DFT results

| Compound | Space group | Functional | Remark | Formation energy per atom [eV atom⁻¹] | experiment |
|---|---|---|---|---|---|
| Cs2K2ZnAs2 | R-3m | HSE06 | - | -0.49 | - |
| Al9Nb2Ta | Fmmm | r2SCAN | - | -0.45 | - |
| Nb2RhV | Ama2 | HSE06 | doubtful: it includes the strain energy of another functional's geometry | -0.36 | - |
| Cu2Ge | Fm-3m | PET-MAD-S 1.6 (machine-learned potential) | - | 0.15 | - |
| Nb3Ni8V | Immm | rVV10 | doubtful: it includes the strain energy of another functional's geometry | -0.23 | - |
| PtGaAgZn | P4mm | rSCAN | - | -0.15 | - |
| AgZn | R-3m | HSE06 | doubtful: it includes the strain energy of another functional's geometry | -0.04 | AgZn (phase not stated): formation enthalpy = -14.2 kJ/mol (298 K) |
| cubic antiperovskite GeOSr3 | - | BEEF-vdW | - | -1.45 | - |
| Mo3Al2GaSb3 | Fmm2 | MACE-MPA-0 (machine-learned potential) | - | -0.04 | - |
| Hf3N4 | R-3m | HSE06 | - | -1.65 | - |
| CdNaP | P6_3/mmc | PET-OMAD-S (machine-learned potential) | - | -0.27 | - |
| AlCTaZr | P-6m2 | PBEsol | - | -0.66 | - |
| MoNbS8Ta2 | Pmm2 | rVV10 | - | -1.10 | - |
| Au4Fr4S3Se | Imm2 | PBEsol | - | -0.70 | - |
| CNbSi | P4/nmm | PET-MAD-S 1.6 (machine-learned potential) | - | -0.16 | - |
| LuSnSbTe4 | R3m | rVV10 | - | -0.57 | - |